{"compound": "HfO2 (amorphous, initially bare) after 2-for-1 substitution of Br for O at 5.0 O sites per square nanometer", "system": "reaction O(surface) + 2 HBr(g) → 2 Br(surface) + H2O(g), 1.20 nm² slab cell", "method": "HSE06//r2SCAN+rVV10", "remark": "not checked against measurements; a rebuilt layer, which a real surface needn't reach; one patch of a glass that a learned potential made", "mean differential reaction energy over the range from zero to this coverage [eV]": -1.06, "average reaction energy from 2.5 per nm² to this coverage [eV]": -0.48}